Computed values

Formula; Symmetry; System; Functional; Remark; Direction-averaged hole mass m_h (harmonic mean) [m_0]
tetragonal Sn2LaNaO6; I-42m; -; PBEsol; doubtful; 1.528
rhombohedral Pb5SSe4; R3m; -; PBEsol; -; 0.530
AlBN2; Pmc21; +3% uniaxial strain along [100], other dimensions held; r2SCAN; doubtful; 0.973
tetragonal Hf2SrBaO6; P4/mmm; -0.5% [001] uniaxial strain; PBE; doubtful; 1.265
orthorhombic GePN3; Amm2; -; PBE; -; 0.851
trigonal BeHgCdTe3; P3m1; -0.75% [1-100] uniaxial strain; RPBE; -; 0.164
hexagonal zinc metatitanate; -; -; GLLB-SC; doubtful; 1.588
triclinic CsSb2Se4; P-1; +1% equibiaxial strain in (001); r2SCAN; -; 0.602